DFT results

monoclinic Cu2O11Ta4 [C2/c], temperature: 300, mass of: Cu, mass: 7.0
functional: Boltzmann equation in r2SCAN+U, with Cu's mass set to 7
mean lattice thermal conductivity at 300 K by the Boltzmann equation in r2SCAN+U, with one element's mass changed: 2.51 W/(m K)
mean lattice thermal conductivity with one isotope of each element at 300 K by the Boltzmann equation in r2SCAN+U, with one element's mass changed: 2.51 W/(m K)
mean width of the phonons, as a share of their frequency, at 300 K by the Boltzmann equation in r2SCAN+U, with one element's mass changed: 3.40 %
share of the lattice thermal conductivity that is tunnelling between modes at 300 K by the Boltzmann equation in r2SCAN+U, with one element's mass changed: 27.00 %
share of the heat-carrying phonons' scattering that is by four-phonon collisions at 300 K by the Boltzmann equation in r2SCAN+U, with one element's mass changed: 17.0 %
free path beyond which half of the heat is carried at 300 K by the Boltzmann equation in r2SCAN+U, with one element's mass changed: 8.4 nm